First-principles data

- intermetallic Ni3RhAl4 [Im-3m, no. 229]: PBE density of states within about 0.4 eV of the Fermi level 0.518 states/eV per atom, highest zone-centre vibration of the computed cell 361.4 cm⁻¹, energy of mixing from NiAl and RhAl in the Pm-3m structure 33.62 meV/atom